Computed values

| Compound | Symmetry | System | Method | Result | measured |
|---|---|---|---|---|---|
| potassium lanthanum hafnium oxide (KLaHf2O6) | R32, No. 155 | - | r²SCAN | ρ 7.65 g/cm3; energy above the convex hull of competing phases 4 meV atom⁻¹; cohesive energy (E_coh) 6.97 eV/atom | - |
| H2SiO2 | P41212, No. 92 | - | r²SCAN | ρ 2.02 g/cm3; energy above the convex hull of competing phases 13 meV atom⁻¹; cohesive energy (E_coh) 4.80 eV/atom | - |
| lithium nitride (Li14N5) | C2, No. 5 | - | r²SCAN | ρ 1.27 g/cm3; energy above the convex hull of competing phases 44 meV atom⁻¹; cohesive energy (E_coh) 2.82 eV/atom; total DOS at the Fermi energy 0.24 per eV per atom | - |
| TiNbFe3Al | P63mc | - | r²SCAN | ρ 6.80 g/cm3; energy above the convex hull of competing phases 12 meV atom⁻¹; cohesive energy (E_coh) 5.03 eV/atom; total DOS at the Fermi energy 0.42 per eV per atom | - |
| PtICl | R-3m, No. 166 | - | r2SCAN+rVV10 | ρ 6.94 g/cm3; cohesive energy (E_coh) 3.31 eV/atom | - |
| indium titanium bromide (In2TiBr6) | P4/mnc, No. 128 | - | r2SCAN+rVV10 | ρ 4.76 g/cm3; energy above the convex hull of competing phases 11 meV atom⁻¹; cohesive energy (E_coh) 3.22 eV/atom | - |
| TiI2F2 | Immm | no spin | r2SCAN+D4 | ρ 4.01 g/cm3 | - |
| Pr-Pd-Sn compound PrPdSn | Pnma, No. 62 | - | PBE | ρ 8.37 g/cm3; total DOS at the Fermi energy 0.73 per eV per atom | - |
| CaFeO2 | I41/amd | - | r2SCAN+U | ρ 4.42 g/cm3; energy above the convex hull of competing phases 55 meV atom⁻¹ | - |
| Y-Rh-Cd compound Y4RhCd | F-43m, No. 216 | - | r²SCAN | ρ 5.99 g/cm3; energy above the convex hull of competing phases -20 meV atom⁻¹; cohesive energy (E_coh) 4.34 eV/atom; total DOS at the Fermi energy 0.89 per eV per atom | - |
| ZnFeRhO4 | Imma | - | r2SCAN+U | ρ 6.29 g/cm3; energy above the convex hull of competing phases -3 meV atom⁻¹ | - |
| Nb-Rh-Pd compound NbRhPd2 | P4/mmm, No. 123 | - | r²SCAN | ρ 11.31 g/cm3; energy above the convex hull of competing phases 41 meV atom⁻¹; cohesive energy (E_coh) 5.46 eV/atom; total DOS at the Fermi energy 0.28 per eV per atom | - |
| Ni3Fe2Te2O12 | R3 | - | r²SCAN | ρ 6.21 g/cm3; energy above the convex hull of competing phases 47 meV atom⁻¹; cohesive energy (E_coh) 4.51 eV/atom | - |
| cesium ytterbium chloride (CsYbCl3) | Pm-3m, No. 221 | - | r2SCAN+rVV10 | ρ 4.44 g/cm3; energy above the convex hull of competing phases -22 meV atom⁻¹; cohesive energy (E_coh) 4.01 eV/atom | - |
| Cs2FeBO4 | F-43m, No. 216 | - | r2SCAN+U | ρ 5.47 g/cm3; energy above the convex hull of competing phases 146 meV atom⁻¹ | - |
| Tb2Mg3Ru | P4/mmm | - | r²SCAN | ρ 5.75 g/cm3; energy above the convex hull of competing phases -3 meV atom⁻¹; total DOS at the Fermi energy 0.42 per eV per atom | - |
| V3BC | P21/m, No. 11 | - | r²SCAN | ρ 5.77 g/cm3; energy above the convex hull of competing phases 32 meV atom⁻¹; cohesive energy (E_coh) 6.24 eV/atom; total DOS at the Fermi energy 0.32 per eV per atom | - |
| Fe2GeS4 | Pmn21, No. 31 | - | r²SCAN | ρ 3.50 g/cm3; energy above the convex hull of competing phases 28 meV atom⁻¹; cohesive energy (E_coh) 4.05 eV/atom | - |
| beryllium nitride (Be3N2) | Ia-3, No. 206 | - | r²SCAN | ρ 2.74 g/cm3; energy above the convex hull of competing phases -1212 meV atom⁻¹; cohesive energy (E_coh) 5.41 eV/atom | density 2.7 g/cm³ (α, cubic, theoretical density) |
| Mo-Re compound MoRe | Pm-3m, No. 221 | - | PBE | ρ 15.20 g/cm3; energy above the convex hull of competing phases 107 meV atom⁻¹; cohesive energy (E_coh) 6.98 eV/atom; total DOS at the Fermi energy 0.98 per eV per atom | - |
| bismuth aluminum fluoride (BiAlF6) | R-3m, No. 166 | - | r²SCAN | ρ 6.56 g/cm3; energy above the convex hull of competing phases 110 meV atom⁻¹; cohesive energy (E_coh) 4.52 eV/atom | - |
| Zr4Co2Cd2In3 | P2/m | - | r²SCAN | ρ 7.88 g/cm3; energy above the convex hull of competing phases 30 meV atom⁻¹; cohesive energy (E_coh) 4.09 eV/atom; total DOS at the Fermi energy 0.58 per eV per atom | - |
| ScPtGa | P-62m | - | r²SCAN | ρ 9.94 g/cm3; cohesive energy (E_coh) 5.33 eV/atom; total DOS at the Fermi energy 0.69 per eV per atom | - |
| CsVBr3 | P63/mmc | - | PBE | ρ 4.24 g/cm3; energy above the convex hull of competing phases -43 meV atom⁻¹; cohesive energy (E_coh) 3.34 eV/atom | - |
| ThTa4C5 | R-3m | no spin | r²SCAN | ρ 13.75 g/cm3; cohesive energy (E_coh) 8.18 eV/atom; total DOS at the Fermi energy 0.304 per eV per atom | - |
| silver barium yttrium telluride (AgBaYTe3) | Cmcm, No. 63 | - | PBE | ρ 6.04 g/cm3; energy above the convex hull of competing phases -28 meV atom⁻¹; cohesive energy (E_coh) 3.92 eV/atom | - |
| Hf2CH | P3m1, No. 156 | - | r²SCAN | ρ 12.23 g/cm3; cohesive energy (E_coh) 6.50 eV/atom; total DOS at the Fermi energy 0.41 per eV per atom | - |
| Mn2Be4As2Te3 | I-4m2 | - | r2SCAN+rVV10 | ρ 5.06 g/cm3; energy above the convex hull of competing phases 52 meV atom⁻¹; cohesive energy (E_coh) 3.65 eV/atom | - |
| zirconium iron silicide (Zr2Fe11Si6) | R-3m, No. 166 | - | r²SCAN | ρ 6.62 g/cm3; cohesive energy (E_coh) 5.13 eV/atom; total DOS at the Fermi energy 0.36 per eV per atom | - |
| H5P3O10 | P1, No. 1 | - | r²SCAN | ρ 2.31 g/cm3; cohesive energy (E_coh) 4.53 eV/atom | - |
| V-Co-Be compound VCo2Be | Fm-3m, No. 225 | - | r²SCAN | ρ 7.14 g/cm3; cohesive energy (E_coh) 4.75 eV/atom; total DOS at the Fermi energy 0.30 per eV per atom | - |
| sodium palladium sulfide (NaPd4S8) | P-1, No. 2 | nonmagnetic calculation | r²SCAN | ρ 3.95 g/cm3; cohesive energy (E_coh) 3.54 eV/atom; total DOS at the Fermi energy 0.331 per eV per atom | - |